At the r2SCAN+rVV10 level, the reaction O-H* + InCp → O-In* + CpH (InCp = (cyclopentadienyl)indium) at a full inhibitor layer of (dimethylamino)trimethylsilane (bound by SiMe3(NMe2) + H* → SiC3H9* + C2H7N; 2.8 per nm²), less one molecule per cell, on amorphous SiO2 with 4.1 OH per nm² (1.45 nm² cell) (remark: not checked against measurements; one patch of a glass that a learned potential made; the slab has a lower form) shows a transition-state energy (relative to the separated reactants) of 0.32 eV, an activation barrier (from the adsorbed state) of 0.90 eV, a shift of the transition-state energy by the inhibitor (inhibited less uninhibited surface, each at its best site) of 0.33 eV, a reaction energy (from the separated reactants to the adsorbed products) of -0.28 eV and a reaction energy (from the separated reactants to the separated products) of 0.22 eV.

According to optB88-vdW//r2SCAN+rVV10, the reaction [C4H8O3P]H* + RuO4 → [C4H8O3P]ORuO2(OH)* at a full inhibitor layer of butylphosphonic acid (bound by BuPO3H2 → PC4H10O3* + ½ H2; 5.7 per nm²) on bare Ru(0001) surface (supercell area of 1.57 nm²) (remark: not checked against measurements; the reference layer relaxed to a lower form) has a transition-state energy (relative to the separated reactants) of 0.27 eV and a reaction energy (from the separated reactants to the adsorbed products) of -1.43 eV.

At the rev-vdW-DF2//r2SCAN+rVV10 level, the reaction [C5H7O2]* + Hf(NMe2)4 → NMe2* + [C5H7O2]Hf(NMe2)3 (Hf(NMe2)4 = tetrakis(dimethylamido)hafnium) at a full inhibitor layer of acetylacetone (enol) (bound by Hacac + NH2* → C5H7O2* + NH3; 3.4 per nm²), less one molecule per cell, on a-Si3N4 with 4.3 NH2/nm² and 4.3 NH/nm² (supercell area of 1.16 nm²) (remark: not checked against measurements; from a constrained structure, not a true saddle; its edge-sharing tetrahedra may be unusually reactive; one patch of a glass that a learned potential made; the slab has a lower form) shows a transition-state energy (relative to the separated reactants) of 3.20 eV and an activation barrier (from the adsorbed state) of 4.10 eV.

According to ωB97M-V//r2SCAN+rVV10, the reaction O-H* + MoO2Cl2 → O-MoO2Cl* + HCl at a full inhibitor layer of (dimethylamino)trimethylsilane (bound by SiMe3(NMe2) + H* → SiC3H9* + C2H7N; 2.7 per nm²), less one molecule per cell, on amorphous Al2O3 with 7.2 OH/nm² (supercell area of 1.11 nm²) (remark: not checked against measurements; one patch of a glass that a learned potential made; the slab has a lower form) has a transition-state energy (relative to the separated reactants) of -0.63 eV, an activation barrier (from the adsorbed state) of 0.80 eV, a reaction energy (from the separated reactants to the adsorbed products) of -1.02 eV and a reaction energy (from the separated reactants to the separated products) of -0.80 eV.